First-principles data

r2SCAN run on Fe2SiO4 (space group R3m, no. 160) finished: maximum atomic magnetic moment μ_max = 3.54 μ_B, saturation magnetic polarisation Js = 1.36 T [experiment: Fe2SiO4 (fayalite, Pnma): ordered moment 3.83 μB (for Fe, 35 K, M2 site, neutron diffraction)]
r2SCAN+U run on RbTiF4 (space group P4/mbm, no. 127) finished: formation enthalpy = -3.5 eV per atom
r2SCAN+rVV10 run on Rb4MgI6 (space group Im-3m, no. 229) finished: ρ_calc = 3.51 g/cm³, energy above the convex hull of competing phases = 56 meV atom⁻¹, cohesive energy per atom = 2.79 eV per atom
r2SCAN run on Nb2Ni2In (space group P4/mbm, no. 127) finished: bulk elastic modulus = 185 GPa